We ran rev-vdW-DF2 on the Mo(CH2CHCHCH2)* + O* → Mo(CH2CHCCH2)* + OH* step on the (110) surface of Mo (remark: this method puts whole depositions too far uphill; a bond is so stretched that an adsorbate may be little more than its pieces) and found that its reaction energy (each species adsorbed separately) is 0.96 eV.
When the reaction Ru(cymene)(chd) → Ru(cymene)* + chd* (Ru(cymene)(chd) = (1,3-cyclohexadiene)(p-cymene)ruthenium) at a full inhibitor layer of aniline (bound by aniline → C6H6N* + ½ H2; 1.9 per nm²) on bare ruthenium(0001) (A = 1.57 nm² per cell) is calculated with r²SCAN+rVV10 (remark: not checked against measurements; a spectator ligand has slipped on or left its metal), the reaction energy (from the separated reactants to the adsorbed products) is 0.07 eV.